Crystal  Space group  System  Theory  Remark  Result
GaAs (gallium(III) arsenide)  -  complex of an O dopant on an As site and interstitial H, total magnetization (μB): 1 for q = +1, 0 for q = 0, metastable minimum for q = 0  r²SCAN + one-dimensional multiphonon theory with HSE06 coupling  one charge is never the lowest (negative U); it has rearranged away from the named sites; one vibration describes it poorly; from an extrapolated curve; such values missed their lab check badly, and real capture can be far faster  hole trapping cross-section at 300 K, direct multiphonon mechanism, trap charge 0 before capture 5e-17 cm²
4H-carborundum  #186  complex of a N dopant on a C site and an O dopant on a C site, hexagonal and quasi-cubic C sites, net spin 1 μB at charge 0 and 0 μB at charge -1, metastable configuration at charge 0  HISS + one-dimensional multiphonon theory with HSE06 coupling  one charge is never the lowest (negative U); it has rearranged away from the named sites; one vibration describes it poorly; such values missed their lab check badly, and real capture can be far faster  electron trapping cross-section at 300 K, direct multiphonon mechanism, trap charge 0 before capture 1e-16 cm²
monoclinic hafnium dioxide  -  complex of a N dopant on an O site and a Ta dopant on a Hf site, O site surrounded by 3 Hf atoms averaging 2.08 Å away, m_tot(q = +3) = 1 μB, m_tot(q = +2) = 0 μB, q = +3 not in its ground-state configuration  r²SCAN + one-dimensional multiphonon theory with HSE06 coupling  one charge is never the lowest (negative U); the pair isn't bound at some charges; the host also self-traps holes; from an extrapolated curve; the repulsion is overstated; such values missed their lab check badly, and real capture can be far faster  hole trapping cross-section at 300 K, direct multiphonon mechanism, trap charge +2 before capture 3.5e-21 cm²
β-trisilicon tetranitride  #176  complex of a Ti dopant on a Si site and interstitial H, total magnetization (μB): 1 for q = 0, 0 for q = -1, metastable minimum for q = -1  DD-r²SCAN + one-dimensional multiphonon theory with HSE06 coupling  a lower electronic state was found; such values missed their lab check badly, and real capture can be far faster  electron trapping cross-section at 300 K, direct multiphonon mechanism, trap charge 0 before capture 3.7e-15 cm²
bixbyite yttrium(III) oxide  -  Ni dopant on an Y site, 6-fold O-coordinated Y site, mean distance 2.28 Å, total magnetic moment 1 μB for q = 0 and 2 μB for q = -1  HSE06 + one-dimensional multiphonon theory  the host also self-traps holes; from an extrapolated curve; near or past the s-wave limit, so it only shows fast capture; such values missed their lab check badly, and real capture can be far faster  hole trapping cross-section at 300 K, direct multiphonon mechanism, trap charge -1 before capture 2e-14 cm²; hole trapping cross-section at 150 K, direct multiphonon mechanism, trap charge -1 before capture 3.9e-14 cm²; hole trapping cross-section at 450 K, direct multiphonon mechanism, trap charge -1 before capture 1.3e-14 cm²; direct multiphonon rate coefficient for hole capture at T = 300 K into the defect with initial charge q = -1 1.3e-07 cm³/s; apparent activation energy Eσ for hole capture at charge -1, from the cross-section near 300 K -0.03 eV
alpha-quartz SiO2  P3221  S on O's site next to interstitial H, net spin 1 μB at charge 0 and 0 μB at charge -1, in a metastable form at charge -1  r²SCAN + one-dimensional multiphonon theory with HSE06 coupling  one charge is never the lowest (negative U); the carrier moves to other atoms on the way, and a lower barrier may exist; one vibration describes it poorly; other routes probably dominate; such values missed their lab check badly, and real capture can be far faster  hole trapping cross-section at 300 K, direct multiphonon mechanism, trap charge -1 before capture 1.2e-19 cm²
hexagonal lanthanum(III) oxide  -  Ge dopant on a La site, net magnetization 1 μB (q = -2), 0 μB (q = -3)  DD-r²SCAN + one-dimensional multiphonon theory with HSE06 coupling  one charge is never the lowest (negative U); it has rearranged away from the named sites; such values missed their lab check badly, and real capture can be far faster  electron trapping cross-section at 300 K, direct multiphonon mechanism, trap charge -2 before capture 3e-18 cm²
HfZrO4  Pc  W on Hf's site next to interstitial H, net spin 2 μB at charge +1 and 1 μB at charge 0, in a metastable form at charge +1  HSE06 + one-dimensional multiphonon theory  a lower electronic state was found; one vibration describes it poorly; from an extrapolated curve; near or past the s-wave limit, so it only shows fast capture; such values missed their lab check badly, and real capture can be far faster  electron trapping cross-section at 300 K, direct multiphonon mechanism, trap charge +1 before capture 7.6e-14 cm²; electron trapping cross-section at 150 K, direct multiphonon mechanism, trap charge +1 before capture 1.4e-13 cm²; electron trapping cross-section at 450 K, direct multiphonon mechanism, trap charge +1 before capture 5.7e-14 cm²; nonradiative electron capture coefficient at 300 K, direct multiphonon emission, for a center initially in charge state +1 6.6e-07 cm³/s; Ea of the electron capture cross section around 300 K, defect initially in charge state +1 -0.02 eV
wurtzite BeO  P63mc  vacancy of O, net spin 0 μB at charge 0 and 1 μB at charge -1  DD-r²SCAN + one-dimensional multiphonon theory with HSE06 coupling  one charge is never the lowest (negative U); the carrier changes its orbital on the way; from an extrapolated curve; such values missed their lab check badly, and real capture can be far faster  electron trapping cross-section at 300 K, direct multiphonon mechanism, trap charge 0 before capture 9.6e-17 cm²
tetragonal SrTiO3  I4/mcm  Hg on Ti's site, net spin 0 μB at charge 0 and 1 μB at charge -1, in a metastable form at charge 0  DD-r²SCAN + one-dimensional multiphonon theory with HSE06 coupling  one charge is never the lowest (negative U); depends on the cell's size; may include a distortion of the host itself; such values missed their lab check badly, and real capture can be far faster  electron trapping cross-section at 300 K, direct multiphonon mechanism, trap charge 0 before capture 1.3e-18 cm²
Si (elemental silicon)  -  complex of a substitutional Au dopant and interstitial Mn, net magnetization 3 μB (q = +1), 4 μB (q = 0)  HISS + one-dimensional multiphonon theory with HSE06 coupling  may be a broken-symmetry spin state; from an extrapolated curve; other routes probably dominate; such values missed their lab check badly, and real capture can be far faster  hole trapping cross-section at 300 K, direct multiphonon mechanism, trap charge 0 before capture 1.8e-20 cm²
alpha-Al2O3  R-3c  interstitial Ta, net spin 1 μB at charge +2 and 2 μB at charge +1  DD-r²SCAN + one-dimensional multiphonon theory with HSE06 coupling  one charge is never the lowest (negative U); other routes probably dominate; such values missed their lab check badly, and real capture can be far faster  electron trapping cross-section at 300 K, direct multiphonon mechanism, trap charge +2 before capture 8.3e-24 cm²
GaN (gallium(III) nitride)  -  complex of an O dopant on a N site and interstitial H, total magnetization (μB): 1 for q = +1, 0 for q = 0, metastable minimum for q = +1  r²SCAN + one-dimensional multiphonon theory with HSE06 coupling  one charge is never the lowest (negative U); the pair isn't bound at some charges; other routes probably dominate; such values missed their lab check badly, and real capture can be far faster  electron trapping cross-section at 300 K, direct multiphonon mechanism, trap charge +1 before capture 3e-14 cm²
MgO  Fm-3m  vacancy of O, net spin 0 μB at charge +2 and 1 μB at charge +1  HSE06 + one-dimensional multiphonon theory  other routes probably dominate; such values missed their lab check badly, and real capture can be far faster  electron trapping cross-section at 300 K, direct multiphonon mechanism, trap charge +2 before capture 3.1e-23 cm²; electron trapping cross-section at 150 K, direct multiphonon mechanism, trap charge +2 before capture 1.1e-23 cm²; electron trapping cross-section at 450 K, direct multiphonon mechanism, trap charge +2 before capture 2.9e-22 cm²; nonradiative electron capture coefficient at 300 K, direct multiphonon emission, for a center initially in charge state +2 6.1e-16 cm³/s; Ea of the electron capture cross section around 300 K, defect initially in charge state +2 0.10 eV; hole trapping cross-section at 300 K, direct multiphonon mechanism, trap charge +1 before capture 1.8e-24 cm²
InGaZnO4  P2/m  vacancy of In next to interstitial H, with its cations ordered, on the In site with 6 O neighbours at a mean 2.19 Å, net spin 1 μB at charge +1 and 0 μB at charge 0  HSE06 + one-dimensional multiphonon theory  one charge is never the lowest (negative U); such values missed their lab check badly, and real capture can be far faster  electron trapping cross-section at 300 K, direct multiphonon mechanism, trap charge +1 before capture 3.8e-14 cm²; electron trapping cross-section at 150 K, direct multiphonon mechanism, trap charge +1 before capture 9.1e-14 cm²; electron trapping cross-section at 450 K, direct multiphonon mechanism, trap charge +1 before capture 2.2e-14 cm²; nonradiative electron capture coefficient at 300 K, direct multiphonon emission, for a center initially in charge state +1 9e-07 cm³/s; Ea of the electron capture cross section around 300 K, defect initially in charge state +1 -0.03 eV
Ge (germanium)  -  complex of a substitutional S dopant and a substitutional Sn dopant, net magnetization 1 μB (q = +1), 0 μB (q = 0)  HSE06 + one-dimensional multiphonon theory  it has rearranged away from the named sites; one vibration describes it poorly; such values missed their lab check badly, and real capture can be far faster  hole trapping cross-section at 300 K, direct multiphonon mechanism, trap charge 0 before capture 5.9e-15 cm²; hole trapping cross-section at 150 K, direct multiphonon mechanism, trap charge 0 before capture 2.3e-15 cm²; hole trapping cross-section at 450 K, direct multiphonon mechanism, trap charge 0 before capture 6.9e-15 cm²; direct multiphonon rate coefficient for hole capture at T = 300 K into the defect with initial charge q = 0 1.1e-07 cm³/s; apparent activation energy Eσ for hole capture at charge 0, from the cross-section near 300 K 0.02 eV
alpha-quartz GeO2  P3121  vacancy of Ge, net spin 1 μB at charge -3 and 0 μB at charge -4  HSE06 + one-dimensional multiphonon theory  one charge is never the lowest (negative U); an unsure charge correction; the carrier changes its orbital on the way; one vibration describes it poorly; from an extrapolated curve; other routes probably dominate; such values missed their lab check badly, and real capture can be far faster  hole trapping cross-section at 300 K, direct multiphonon mechanism, trap charge -4 before capture 5.3e-20 cm²; hole trapping cross-section at 150 K, direct multiphonon mechanism, trap charge -4 before capture 1.5e-20 cm²; hole trapping cross-section at 450 K, direct multiphonon mechanism, trap charge -4 before capture 2.9e-19 cm²; direct multiphonon rate coefficient for hole capture at T = 300 K into the defect with initial charge q = -4 1.9e-13 cm³/s; apparent activation energy Eσ for hole capture at charge -4, from the cross-section near 300 K 0.08 eV
monoclinic zirconium oxide  #14  Sc dopant on a Zr site, net magnetization 1 μB (q = 0), 0 μB (q = -1)  DD-r²SCAN + one-dimensional multiphonon theory with HSE06 coupling  the same atoms are lower as another defect; the host also self-traps holes; from an extrapolated curve; near or past the s-wave limit, so it only shows fast capture; such values missed their lab check badly, and real capture can be far faster  hole trapping cross-section at 300 K, direct multiphonon mechanism, trap charge -1 before capture 2e-12 cm²
h-BN  P63/mmc  vacancy of N, net spin 1 μB at charge 0 and 0 μB at charge -1  HISS + one-dimensional multiphonon theory with HSE06 coupling  such values missed their lab check badly, and real capture can be far faster  electron trapping cross-section at 300 K, direct multiphonon mechanism, trap charge 0 before capture 2.7e-16 cm²
bixbyite indium sesquioxide  #206  complex of a Mo dopant on an In site and an In vacancy, at In sites with 6 O neighbors (average 2.18 Å) and 6 O neighbors (average 2.19 Å), spin moment 1 μB in the +1 charge state and 0 μB in the 0 charge state  HISS + one-dimensional multiphonon theory with HSE06 coupling  one charge is never the lowest (negative U); other routes probably dominate; such values missed their lab check badly, and real capture can be far faster  electron trapping cross-section at 300 K, direct multiphonon mechanism, trap charge +1 before capture 4e-15 cm²
monoclinic gallia  -  Se dopant on an O site, 3-fold Ga-coordinated O site, mean distance 1.91 Å, total magnetic moment 1 μB for q = +1 and 0 μB for q = 0  HSE06 + one-dimensional multiphonon theory  one charge is never the lowest (negative U); the host also self-traps holes; from an extrapolated curve; such values missed their lab check badly, and real capture can be far faster  hole trapping cross-section at 300 K, direct multiphonon mechanism, trap charge 0 before capture 9.2e-16 cm²; hole trapping cross-section at 150 K, direct multiphonon mechanism, trap charge 0 before capture 8.2e-16 cm²; hole trapping cross-section at 450 K, direct multiphonon mechanism, trap charge 0 before capture 1.1e-15 cm²; direct multiphonon rate coefficient for hole capture at T = 300 K into the defect with initial charge q = 0 5.5e-09 cm³/s; apparent activation energy Eσ for hole capture at charge 0, from the cross-section near 300 K 0.01 eV
CaF2  Fm-3m  La on Ca's site, net spin 1 μB at charge 0 and 0 μB at charge -1, in a metastable form at charge -1  HISS + one-dimensional multiphonon theory with HSE06 coupling  a lower electronic state was found; such values missed their lab check badly, and real capture can be far faster  electron trapping cross-section at 300 K, direct multiphonon mechanism, trap charge 0 before capture 1.3e-18 cm²
zinc-blende Si0.5Ge0.5  #216  complex of a Sb dopant on a Si site and a Si vacancy, ordered compound, not a random alloy, M_tot(q = +1) = 0 μB, M_tot(q = 0) = 1 μB  DD-r²SCAN + one-dimensional multiphonon theory with HSE06 coupling  the same atoms are lower as another defect; the spin is unsure; such values missed their lab check badly, and real capture can be far faster  hole trapping cross-section at 300 K, direct multiphonon mechanism, trap charge 0 before capture 4.4e-15 cm²
ZnO (zinc(II) oxide)  -  Ru dopant on a Zn site, total magnetization (μB): 4 for q = +2, 5 for q = +1, metastable minimum for q = +2  HSE06 + one-dimensional multiphonon theory  a lower electronic state was found; one vibration describes it poorly; other routes probably dominate; such values missed their lab check badly, and real capture can be far faster  electron trapping cross-section at 300 K, direct multiphonon mechanism, trap charge +2 before capture 4.5e-15 cm²; electron trapping cross-section at 150 K, direct multiphonon mechanism, trap charge +2 before capture 1.3e-15 cm²; electron trapping cross-section at 450 K, direct multiphonon mechanism, trap charge +2 before capture 7.5e-15 cm²; nonradiative electron capture coefficient at 300 K, direct multiphonon emission, for a center initially in charge state +2 1.1e-07 cm³/s; Ea of the electron capture cross section around 300 K, defect initially in charge state +2 0.04 eV; hole trapping cross-section at 300 K, direct multiphonon mechanism, trap charge +1 before capture 4e-23 cm²
rutile TiO2  P42/mnm  Tc on Ti's site, net spin 0 μB at charge +3 and 1 μB at charge +2  r²SCAN + one-dimensional multiphonon theory with HSE06 coupling  depends on the cell's size; the host also self-traps holes; other routes probably dominate; such values missed their lab check badly, and real capture can be far faster  hole trapping cross-section at 300 K, direct multiphonon mechanism, trap charge +2 before capture 7.1e-20 cm²